We ran the study of doping limits (r²SCAN+rVV10, against HSE06's band edges) on tetragonal GeS2 [I-42d] and found that its p-type doping limit above the valence-band top is 0.08 eV.
When Na2Nb4O5Cl2 [I4/mmm] is calculated with r²SCAN, the volume is 15 Å³/atom.